Relaxed structures from a DFT study of the reaction O-H* + Mg(EtCp)2 → O-Mg(EtCp)* + EtCpH (first ligand exchange) on hydroxylated α-Al2O3(0001), with 15.3 bridging OH per nm²

They can include metastable forms, forms that only their symmetry keeps from distorting, and reference structures, such as a clean host or a free molecule. Many lattices were held, and may come from another functional. Learned potentials proposed many of the starting structures, and made any amorphous part.

A slab (49 Al, 7 C, 29 H, 1 Mg and 84 O atoms), relaxed in r2SCAN+rVV10 with the first 35 atoms held:
170
Lattice="12.5758 0 0 -6.2879 10.891 0 0 0 27.5" pbc="T T F"
Al 0.001 0 6
Al 8.085 1.556 6
Al 3.594 3.112 6
Al -0.897 4.668 6
Al 7.187 6.224 6
Al 2.696 7.78 6
Al -1.796 9.335 6
O 11.002 0.59 6.137
O 1.299 1.069 6.137
O 3.871 1.453 6.137
O 6.511 2.146 6.137
O 9.383 2.625 6.137
O -0.621 3.009 6.137
O 2.019 3.702 6.137
O 4.892 4.181 6.137
O 7.464 4.565 6.137
O -2.472 5.258 6.137
O 0.401 5.737 6.137
O 2.972 6.121 6.137
O 5.612 6.814 6.137
O -4.091 7.293 6.137
O -1.519 7.677 6.137
O 1.121 8.369 6.137
O 3.994 8.848 6.137
O 6.565 9.233 6.137
O -3.37 9.925 6.137
O -0.498 10.404 6.137
O 2.074 10.789 6.137
Al 5.391 1.038 7.002
Al 0.899 2.594 7.002
Al 8.984 4.149 7.002
Al 4.492 5.705 7.002
Al 0.001 7.261 7.002
Al -4.491 8.817 7.002
Al 3.594 10.373 7.002
Al 2.696 0.522 7.278
Al 10.781 2.077 7.279
Al 6.285 3.63 7.28
Al 1.798 5.184 7.282
Al -2.693 6.741 7.278
Al 5.39 8.299 7.277
Al 0.899 9.855 7.278
O 4.279 0.062 8.279
O 6.788 0.555 8.277
O 9.599 0.933 8.277
O -0.217 1.626 8.279
O 2.296 2.113 8.27
O 5.105 2.485 8.276
O 7.866 3.179 8.28
O 10.379 3.672 8.278
O 0.611 4.047 8.275
O 3.378 4.737 8.28
O 5.888 5.231 8.275
O 8.697 5.598 8.276
O -1.113 6.29 8.282
O 1.398 6.782 8.278
O 4.211 7.159 8.277
O 6.966 7.847 8.28
O -3.093 8.335 8.277
O -0.283 8.709 8.278
O 2.484 9.402 8.28
O 4.994 9.899 8.277
O -4.771 10.267 8.274
Al 0.008 0.008 9.147
Al 8.085 1.554 9.146
Al 7.183 6.221 9.139
Al 2.698 7.777 9.142
Al -1.793 9.33 9.146
Al 3.588 3.108 9.163
Al -0.896 4.666 9.159
Al 5.379 1.036 9.607
Al 0.898 2.604 9.612
Al 8.977 4.149 9.606
Al 4.476 5.7 9.614
Al 0.002 7.251 9.61
Al -4.489 8.825 9.599
Al 3.6 10.381 9.604
O 2.197 3.59 10.446
O 4.716 4.07 10.445
O 8.286 7.185 10.445
O 8.365 0.125 10.455
O 11.19 0.485 10.467
O 1.115 0.966 10.458
O 3.871 1.675 10.461
O 6.695 2.023 10.458
O 9.191 2.521 10.463
O -0.625 3.241 10.466
O 7.444 4.791 10.46
O -2.294 5.147 10.459
O 0.21 5.64 10.486
O 2.979 6.367 10.468
O 5.777 6.702 10.49
O -1.52 7.893 10.472
O 1.306 8.27 10.454
O 3.824 8.754 10.468
O 6.574 9.469 10.451
O -3.179 9.813 10.457
O -0.678 10.289 10.47
Al 2.708 0.522 11.388
Al 10.779 2.084 11.389
Al 6.27 3.609 11.356
Al -2.723 6.73 11.371
Al 5.42 8.33 11.365
Al 0.914 9.856 11.363
Al 1.82 5.178 11.466
Al -0.009 0.048 11.715
Al 8.059 1.576 11.714
Al 3.542 3.169 11.745
Al -0.92 4.701 11.728
Al 7.161 6.252 11.699
Al 2.699 7.792 11.692
Al -1.819 9.345 11.709
O 8.678 5.759 12.542
O 6.936 0.425 12.599
H 4.822 0.601 12.647
O 9.597 1.098 12.563
O -0.428 1.558 12.622
O 2.44 1.974 12.592
O 5.112 2.665 12.556
O 7.652 3.107 12.608
O 10.508 3.564 12.596
H 8.425 3.702 12.615
O 0.581 4.243 12.612
O 3.146 4.648 12.578
O -1.408 6.197 12.646
O 1.626 6.696 12.65
O 6.775 7.778 12.598
O -2.972 8.228 12.575
H 7.541 8.381 12.623
O -0.271 8.823 12.599
O 2.282 9.324 12.596
O 5.173 9.791 12.618
H 3.005 9.976 12.622
O -4.765 10.433 12.561
O -2.203 10.856 12.626
H 0.314 2.19 12.666
O 6.062 5.12 12.667
H -0.796 6.938 12.715
O 4.229 7.41 12.664
H 0.83 7.227 12.771
H 7.333 0.172 13.438
H -1.68 3.306 13.438
H 6.602 4.757 13.385
H 4.223 8.02 13.414
H 5.64 9.508 13.412
H 9.779 1.342 13.471
H 2.797 1.751 13.456
H 5.282 2.892 13.475
H 0.834 4.571 13.479
H 8.86 5.963 13.46
H -2.697 7.977 13.46
H -0.155 9.209 13.472
H -4.595 10.706 13.463
Mg 4.33 5.636 13.643
H 7.563 6.775 15.059
H 7.762 5.021 15.208
H 5.53 3.53 15.739
C 5.081 4.519 15.712
C 5.798 5.743 15.666
C 7.289 5.903 15.671
C 4.846 6.789 15.721
H 5.083 7.848 15.739
C 3.697 4.814 15.816
C 3.549 6.217 15.818
H 2.893 4.09 15.862
H 2.613 6.758 15.87
C 7.86 6.071 17.082
H 8.948 6.182 17.067
H 7.431 6.954 17.562
H 7.612 5.205 17.701

A slab (49 Al, 7 C, 29 H, 1 Mg and 84 O atoms), relaxed in r2SCAN+rVV10 with the first 35 atoms held:
170
Lattice="12.5758 0 0 -6.2879 10.891 0 0 0 27.5" pbc="T T F"
Al 0.001 0 6
Al 8.085 1.556 6
Al 3.594 3.112 6
Al -0.897 4.668 6
Al 7.187 6.224 6
Al 2.696 7.78 6
Al -1.796 9.335 6
O 11.002 0.59 6.137
O 1.299 1.069 6.137
O 3.871 1.453 6.137
O 6.511 2.146 6.137
O 9.383 2.625 6.137
O -0.621 3.009 6.137
O 2.019 3.702 6.137
O 4.892 4.181 6.137
O 7.464 4.565 6.137
O -2.472 5.258 6.137
O 0.401 5.737 6.137
O 2.972 6.121 6.137
O 5.612 6.814 6.137
O -4.091 7.293 6.137
O -1.519 7.677 6.137
O 1.121 8.369 6.137
O 3.994 8.848 6.137
O 6.565 9.233 6.137
O -3.37 9.925 6.137
O -0.498 10.404 6.137
O 2.074 10.788 6.137
Al 5.39 1.038 7.002
Al 0.899 2.594 7.002
Al 8.984 4.149 7.002
Al 4.492 5.705 7.002
Al 0.001 7.261 7.002
Al -4.49 8.817 7.002
Al 3.594 10.373 7.002
Al 2.696 0.522 7.278
Al 10.781 2.077 7.279
Al 6.286 3.63 7.28
Al 1.797 5.184 7.283
Al -2.693 6.741 7.278
Al 5.39 8.3 7.278
Al 0.898 9.854 7.279
O 4.279 0.062 8.279
O 6.788 0.555 8.277
O 9.599 0.933 8.277
O -0.217 1.626 8.279
O 2.296 2.113 8.27
O 5.105 2.485 8.276
O 7.866 3.179 8.281
O 10.379 3.671 8.278
O 0.611 4.047 8.275
O 3.378 4.738 8.281
O 5.888 5.231 8.276
O 8.697 5.598 8.276
O -1.114 6.29 8.283
O 1.398 6.781 8.279
O 4.211 7.159 8.278
O 6.966 7.847 8.281
O -3.093 8.335 8.277
O -0.283 8.709 8.278
O 2.484 9.402 8.281
O 4.994 9.899 8.277
O -4.771 10.267 8.274
Al 0.008 0.009 9.148
Al 8.085 1.553 9.147
Al 7.183 6.221 9.139
Al 2.698 7.776 9.144
Al -1.793 9.33 9.146
Al 3.588 3.108 9.164
Al -0.896 4.666 9.159
Al 5.379 1.036 9.607
Al 0.898 2.604 9.612
Al 8.977 4.149 9.606
Al 4.476 5.699 9.615
Al 0.002 7.251 9.61
Al -4.489 8.825 9.599
Al 3.601 10.381 9.604
O 2.197 3.59 10.447
O 4.716 4.07 10.446
O 8.286 7.185 10.446
O 8.366 0.124 10.455
O 11.19 0.485 10.467
O 1.115 0.966 10.458
O 3.871 1.675 10.461
O 6.695 2.021 10.46
O 9.19 2.52 10.464
O -0.624 3.241 10.466
O 7.445 4.79 10.461
O -2.295 5.147 10.46
O 0.211 5.639 10.487
O 2.98 6.367 10.47
O 5.776 6.702 10.491
O -1.52 7.893 10.472
O 1.306 8.269 10.455
O 3.824 8.753 10.47
O 6.574 9.469 10.451
O -3.179 9.812 10.457
O -0.678 10.288 10.469
Al 2.708 0.523 11.388
Al 10.779 2.084 11.388
Al 6.27 3.608 11.357
Al -2.723 6.73 11.372
Al 5.42 8.33 11.365
Al 0.915 9.855 11.361
Al 1.819 5.178 11.467
Al -0.008 0.049 11.715
Al 8.059 1.574 11.716
Al 3.542 3.17 11.747
Al -0.92 4.701 11.728
Al 7.162 6.252 11.7
Al 2.7 7.791 11.695
Al -1.819 9.345 11.708
O 8.678 5.76 12.544
O 6.94 0.422 12.601
H 4.822 0.601 12.647
O 9.598 1.097 12.563
O -0.427 1.558 12.623
O 2.441 1.974 12.594
O 5.113 2.666 12.557
O 7.652 3.106 12.61
O 10.509 3.563 12.595
H 8.426 3.7 12.618
O 0.581 4.243 12.612
O 3.145 4.649 12.579
O -1.408 6.196 12.646
O 6.777 7.78 12.595
O -2.971 8.228 12.575
H 7.542 8.384 12.618
O -0.271 8.825 12.599
O 2.284 9.324 12.596
O 5.174 9.791 12.619
H 3.007 9.976 12.619
O -4.765 10.433 12.561
O -2.202 10.856 12.625
H 0.314 2.19 12.666
O 6.063 5.12 12.668
O 1.625 6.697 12.651
H -0.795 6.936 12.717
O 4.23 7.409 12.669
H 0.83 7.23 12.771
H 7.35 0.152 13.428
H -1.679 3.303 13.436
H 6.603 4.753 13.385
H 4.225 8.024 13.414
H 5.643 9.508 13.411
H 9.78 1.342 13.472
H 2.8 1.748 13.456
H 5.286 2.886 13.477
H 0.832 4.572 13.479
H 8.859 5.97 13.461
H -2.693 7.979 13.459
H -0.163 9.22 13.468
H -4.595 10.715 13.461
Mg 4.333 5.632 13.645
H 7.513 6.871 14.983
H 7.813 5.152 15.276
H 5.7 3.558 15.708
C 5.181 4.512 15.695
C 5.812 5.782 15.667
C 7.288 6.039 15.665
C 4.792 6.759 15.745
H 3.028 3.93 15.845
C 3.781 4.707 15.808
C 3.537 6.097 15.836
H 4.952 7.832 15.786
H 2.566 6.571 15.906
H -3.659 6.542 17.034
C 7.838 6.36 17.057
H 7.35 7.25 17.464
H 7.643 5.536 17.747

A slab (49 Al, 7 C, 29 H, 1 Mg and 84 O atoms), relaxed in r2SCAN+rVV10 with the first 35 atoms held:
170
Lattice="12.5758 0 0 -6.2879 10.891 0 0 0 27.5" pbc="T T F"
Al 0.001 0 6
Al 8.085 1.556 6
Al 3.594 3.112 6
Al -0.897 4.668 6
Al 7.187 6.224 6
Al 2.696 7.78 6
Al -1.796 9.335 6
O 11.002 0.59 6.137
O 1.299 1.069 6.137
O 3.871 1.453 6.137
O 6.511 2.146 6.137
O 9.383 2.625 6.137
O -0.621 3.009 6.137
O 2.019 3.702 6.137
O 4.892 4.181 6.137
O 7.464 4.565 6.137
O -2.472 5.258 6.137
O 0.401 5.737 6.137
O 2.972 6.121 6.137
O 5.612 6.814 6.137
O -4.091 7.293 6.137
O -1.519 7.677 6.137
O 1.121 8.369 6.137
O 3.994 8.848 6.137
O 6.565 9.233 6.137
O -3.37 9.925 6.137
O -0.498 10.404 6.137
O 2.074 10.789 6.137
Al 5.391 1.038 7.002
Al 0.899 2.594 7.002
Al 8.984 4.149 7.002
Al 4.492 5.705 7.002
Al 0.001 7.261 7.002
Al -4.49 8.817 7.002
Al 3.594 10.373 7.002
Al 2.697 0.52 7.28
Al 10.781 2.076 7.278
Al 6.288 3.632 7.277
Al 1.799 5.188 7.28
Al -2.692 6.743 7.28
Al 5.388 8.297 7.278
Al 0.898 9.852 7.277
O 4.275 0.067 8.278
O 6.788 0.559 8.277
O 9.599 0.935 8.281
O -0.215 1.622 8.282
O 2.299 2.115 8.279
O 5.11 2.488 8.276
O 7.873 3.178 8.282
O 10.382 3.669 8.28
O 0.618 4.043 8.277
O 3.381 4.732 8.276
O 5.893 5.226 8.272
O 8.703 5.598 8.28
O -1.115 6.288 8.28
O 1.395 6.782 8.273
O 4.209 7.158 8.279
O 6.972 7.847 8.281
O -3.096 8.337 8.278
O -0.285 8.711 8.276
O 2.475 9.406 8.273
O 4.993 9.899 8.274
O -4.776 10.265 8.282
Al 0 0.001 9.149
Al 8.081 1.556 9.148
Al 7.19 6.218 9.144
Al 3.601 3.112 9.153
Al -0.891 4.668 9.15
Al 2.685 7.78 9.162
Al -1.796 9.333 9.15
Al 5.39 1.039 9.606
Al 0.91 2.597 9.608
Al 8.986 4.145 9.611
Al 4.485 5.705 9.606
Al -0.001 7.261 9.611
Al -4.493 8.818 9.608
Al 3.584 10.385 9.594
O 2.97 6.347 10.445
O 3.791 8.772 10.435
O 8.358 0.119 10.467
O 11.19 0.472 10.476
O 1.126 0.958 10.459
O 3.88 1.686 10.46
O 6.701 2.036 10.46
O 9.208 2.509 10.476
O -0.613 3.233 10.457
O 2.212 3.596 10.466
O 4.717 4.079 10.46
O 7.469 4.784 10.462
O -2.285 5.139 10.469
O 0.212 5.631 10.464
O 5.813 6.696 10.45
O 8.296 7.188 10.472
O -1.528 7.898 10.459
O 1.307 8.248 10.463
O 6.555 9.446 10.476
O -3.187 9.816 10.462
O -0.692 10.293 10.454
Al 5.331 8.273 11.323
Al 2.724 0.533 11.39
Al 10.808 2.072 11.367
Al 6.299 3.629 11.392
Al 1.804 5.203 11.388
Al -2.689 6.737 11.388
Al 0.873 9.823 11.371
Al 0.04 0.012 11.718
Al 8.063 1.559 11.709
Al 3.582 3.157 11.724
Al -0.915 4.687 11.72
Al 7.171 6.242 11.709
Al -1.833 9.352 11.721
Al 2.735 7.794 11.764
O 6.914 0.444 12.578
H 4.855 0.589 12.636
O 9.616 1.039 12.607
O -0.406 1.537 12.604
O 2.458 2.014 12.599
H 0.341 2.162 12.644
O 5.121 2.675 12.57
O 7.682 3.077 12.626
O -2.035 3.528 12.607
H 8.429 3.701 12.646
O 0.625 4.216 12.565
O 3.182 4.682 12.615
O 6.062 5.119 12.61
O 8.705 5.769 12.566
O -1.326 6.204 12.625
O 1.567 6.674 12.617
O 4.256 7.436 12.574
O 6.779 7.792 12.639
O -2.961 8.219 12.603
H 7.549 8.397 12.641
O -0.304 8.862 12.556
O 2.198 9.317 12.621
O -4.72 10.432 12.554
O -2.203 10.885 12.617
H 3.902 5.341 12.657
H -0.573 6.822 12.655
O 5.235 9.818 12.708
H 2.797 10.066 12.703
H 4.447 10.376 12.803
H 2.832 1.73 13.438
H -1.612 3.258 13.428
H 1.992 6.396 13.436
H -2.578 7.946 13.441
H 7.193 0.193 13.462
H 9.714 1.446 13.474
H 5.273 2.944 13.477
H 0.795 4.488 13.468
H 6.442 4.847 13.45
H 8.877 6.011 13.476
H -0.089 9.065 13.467
H -4.598 10.635 13.482
Mg 5.298 8.176 14.003
H 1.715 8.402 14.975
H 3.049 10.513 15.228
C 1.733 8.956 15.917
H 0.856 9.612 15.95
H 5.855 10.515 15.917
C 6.51 8.382 16.028
H 7.59 8.46 16.027
C 4.275 8.945 16.018
C 5.597 9.463 15.979
C 3.017 9.768 16.039
H 3.556 6.834 16.139
C 5.758 7.183 16.09
C 4.381 7.532 16.088
H 6.158 6.179 16.166
H 1.638 8.245 16.743
H 2.985 10.353 16.968

A slab (49 Al, 7 C, 29 H, 1 Mg and 84 O atoms), relaxed in r2SCAN+rVV10 with the first 35 atoms held:
170
Lattice="12.5758 0 0 -6.2879 10.891 0 0 0 27.5" pbc="T T F"
Al 0.001 0 6
Al 8.085 1.556 6
Al 3.594 3.112 6
Al -0.897 4.668 6
Al 7.187 6.224 6
Al 2.696 7.78 6
Al -1.796 9.335 6
O 11.002 0.59 6.137
O 1.299 1.069 6.137
O 3.871 1.453 6.137
O 6.511 2.146 6.137
O 9.383 2.625 6.137
O -0.621 3.009 6.137
O 2.019 3.702 6.137
O 4.892 4.181 6.137
O 7.464 4.565 6.137
O -2.472 5.258 6.137
O 0.401 5.737 6.137
O 2.972 6.121 6.137
O 5.612 6.814 6.137
O -4.091 7.293 6.137
O -1.519 7.677 6.137
O 1.121 8.369 6.137
O 3.994 8.848 6.137
O 6.565 9.233 6.137
O -3.37 9.925 6.137
O -0.498 10.404 6.137
O 2.074 10.789 6.137
Al 5.391 1.038 7.002
Al 0.899 2.594 7.002
Al 8.984 4.149 7.002
Al 4.492 5.705 7.002
Al 0.001 7.261 7.002
Al -4.491 8.817 7.002
Al 3.594 10.373 7.002
Al 2.695 0.517 7.28
Al 10.779 2.073 7.279
Al 6.291 3.63 7.279
Al 1.797 5.191 7.277
Al -2.694 6.744 7.278
Al 5.389 8.297 7.279
Al 0.9 9.854 7.28
O 4.271 0.072 8.284
O 6.785 0.56 8.278
O 9.601 0.932 8.278
O -0.215 1.62 8.283
O 2.294 2.116 8.286
O 5.105 2.489 8.282
O 7.871 3.175 8.281
O 10.384 3.666 8.279
O 0.614 4.038 8.278
O 3.379 4.729 8.275
O 5.892 5.222 8.278
O 8.704 5.596 8.278
O -1.119 6.292 8.271
O 1.399 6.784 8.273
O 4.214 7.156 8.271
O 6.974 7.842 8.28
O -3.096 8.34 8.276
O -0.288 8.716 8.272
O 2.483 9.404 8.275
O 4.992 9.892 8.276
O -4.776 10.268 8.281
Al 3.594 3.115 9.143
Al -0.902 4.672 9.142
Al 8.088 1.55 9.152
Al 7.196 6.218 9.152
Al 2.701 7.785 9.164
Al -1.798 9.334 9.155
Al 6.285 10.884 9.15
Al 5.386 1.04 9.61
Al 0.893 2.59 9.603
Al 8.985 4.142 9.612
Al 4.505 5.71 9.594
Al -0.004 7.276 9.601
Al -4.494 8.808 9.61
Al 3.587 10.362 9.613
O 0.195 5.615 10.419
O 2.991 6.344 10.422
O 1.306 8.272 10.435
O 8.357 0.124 10.457
O 11.185 0.467 10.47
O 1.101 0.962 10.476
O 3.853 1.689 10.47
O 6.692 2.037 10.466
O 9.202 2.515 10.47
O -0.609 3.212 10.485
O 2.195 3.612 10.482
O 4.702 4.08 10.47
O 7.468 4.783 10.462
O -2.28 5.129 10.465
O 5.809 6.69 10.46
O 8.311 7.18 10.467
O -1.524 7.905 10.453
O 3.799 8.736 10.468
O 6.556 9.441 10.46
O -3.191 9.811 10.467
O -0.695 10.304 10.466
Al 1.785 5.278 11.301
Al 2.683 0.512 11.37
Al 10.782 2.056 11.4
Al 6.298 3.627 11.39
Al -2.665 6.735 11.388
Al 5.368 8.263 11.388
Al 0.901 9.853 11.38
Al 8.063 1.572 11.722
Al 3.585 3.147 11.702
Al -0.897 4.662 11.712
Al 7.187 6.236 11.72
Al -1.819 9.365 11.732
Al 6.242 10.85 11.716
Al 2.617 7.763 11.774
O 1.535 6.615 12.544
O -0.273 8.899 12.544
O 4.036 0.015 12.616
O 6.927 0.451 12.593
O 9.602 1.095 12.563
O 2.376 2.066 12.609
O 5.099 2.654 12.569
O 7.662 3.094 12.625
H 1.045 3.371 12.601
O -2.001 3.536 12.62
O 0.674 4.266 12.641
O 6.051 5.106 12.604
O 8.733 5.761 12.567
O -1.262 6.201 12.588
H -0.46 6.766 12.585
O 4.209 7.288 12.551
O 6.766 7.749 12.622
O -2.92 8.212 12.621
H 7.519 8.364 12.638
O 2.257 9.321 12.627
O 5.121 9.73 12.604
H 3.027 9.916 12.644
O -4.768 10.443 12.551
H 4.8 0.619 12.651
O -0.46 1.445 12.678
H 8.41 3.716 12.653
O 3.198 4.654 12.67
H 3.947 5.286 12.653
H 0.389 1.88 12.804
H 7.285 0.154 13.433
H 6.43 4.829 13.443
H -2.506 7.919 13.439
H 5.482 9.451 13.449
H 9.774 1.313 13.48
H 2.737 1.786 13.457
H 5.261 2.918 13.476
H -1.629 3.281 13.469
H 8.894 6.01 13.48
H 4.359 7.49 13.476
H -0.018 8.974 13.463
H -4.55 10.552 13.476
Mg 1.751 5.384 13.99
H -1.9 5.29 14.869
H -0.733 7.462 15.242
C -1.93 5.783 15.845
H -2.859 6.361 15.911
H 0.075 3.81 16.047
C 0.837 4.579 16.03
C 2.882 5.614 16.036
C 0.606 5.979 15.998
C 1.877 6.612 16.002
C -0.719 6.69 16.025
H 2.044 7.683 15.977
H 2.727 3.386 16.099
C 2.239 4.352 16.05
H 3.952 5.786 16.059
H -1.971 5.016 16.623
H -0.814 7.231 16.976
